First-principles data

LuSe2S in Cmcm was studied in r2SCAN+rVV10, where its shear modulus G equals 34 GPa and its Young's modulus E equals 86 GPa.
Within r²SCAN, AlCuGe2P4 in I-4 is found to have a shear modulus G of 58 GPa and a Young's modulus E of 143 GPa.
Ti2SiC3 in R3m was studied in r²SCAN, where its shear modulus G equals 153 GPa and its Young's modulus E equals 378 GPa.
Y2NCl2 in P-3m1 was studied in r2SCAN+D4, where its shear modulus G equals 25 GPa and its Young's modulus E equals 62 GPa.
GeTaS3 in Pnma was studied in r²SCAN, where its shear modulus G equals 16 GPa and its Young's modulus E equals 38 GPa.
Within r²SCAN, Be2Nb3Si2 in Immm is found to have a shear modulus G of 136 GPa and a Young's modulus E of 329 GPa.
TaCuRb2Te4 in Fddd was studied in r²SCAN, where its shear modulus G equals 7 GPa and its Young's modulus E equals 18 GPa.
RhCr3Bi4O12 in R3 was studied in r2SCAN+U, where its shear modulus G equals 70 GPa and its Young's modulus E equals 180 GPa.